Simulation summary

MnFe2Si (space group Fm-3m), Mg substituting for Si, 1 in 8 by PBEsol+DMFT -> largest long-lived d-shell local moment in the paramagnetic state 2.720 Bohr magnetons, largest instantaneous d-shell magnetic moment 3.056 Bohr magnetons
BaYF5 (space group C2/c) by HSE12 -> calculated largest energy gap near the Fermi level 10.18 eV, calculated energy separation between the highest filled and lowest empty states 10.18 eV
C₃Nb₅Zr₂ (space group No. 166), neutral missing Nb atom (site 2 of 3), periodic cell with 40 atoms by DFT (r2SCAN) -> electronic DOS in a window of about ±0.4 eV centered on the Fermi energy 0.685 states/eV per atom
KLaMnO₅Y (space group No. 44) by r2SCAN+rVV10 -> electronic DOS in a window of about ±0.4 eV centered on the Fermi energy 0.172 states/eV per atom, spin polarization near EF 100 %, largest on-site spin moment 3.482 Bohr magnetons
Al₂As₃Ga₅P₄ (space group No. 160), Ge dopant on an Al site (next to 1 As and 3 P), site fraction 1/6 by DFT-PBEsol (remark: doubtful) -> net spin magnetic moment per cell 0.250 Bohr magnetons, largest on-site spin moment 0.038 Bohr magnetons
PdPtTa₈ (space group No. 2) by rVV10 (remark: doubtful: it includes the strain energy of another functional's geometry) -> mixing enthalpy with respect to I4/m Ta₄Pt and I4/m Ta₄Pd -1.415 meV per atom
Bi₃La₈SnTe₄ (space group No. 166), neutral missing La atom (next to 3 Bi and 3 Te), periodic cell with 32 atoms by HSEsol -> electronic DOS in a window of about ±0.4 eV centered on the Fermi energy 0.243 states/eV per atom
Cd3Zn5O8 (space group P3m1), Ni substituting for Zn (site 5 of 5), 1 in 15 by DFT-PBEsol -> substitutional energy 2.35 eV